When VNi2Al (P4/mmm) (+2% biaxial strain in the (001) plane) is calculated with r2SCAN, the a is 2.703 Å, the c is 6.485 Å, the density is 6.846 g cm⁻³, the average distance from each atom to its closest neighbor is 2.481 Å, the minimum first-shell coordination distance d_min of Al is 2.456 Å and the longest center-to-vertex distance in the Al coordination polyhedron is 2.703 Å.